DFT results

TlAgMn2Br8 (P-3, trigonal)
functional: r2SCAN+U+rVV10
occupied Mn 3d band center relative to the Fermi level: -3.31 eV
Br 4p orbital occupancy per atom: 5.4
occupied Br 4p band center relative to the Fermi level: -1.97 eV